DFT results

r2SCAN+SOC run on Cd10S2Te3Se5 [Pm] (remark: doubtful: it includes the strain energy of another functional's geometry) finished: ΔE_mix vs. Cm Cd5STe4 and Cm Cd5SSe4 = 8.569 meV atom⁻¹
DFT-HSE06 run on Cd5STe3Se [Pm] (remark: doubtful: it includes the strain energy of another functional's geometry) finished: ΔE_mix vs. Cm Cd5STe4 and Cm Cd5SSe4 = 7.744 meV atom⁻¹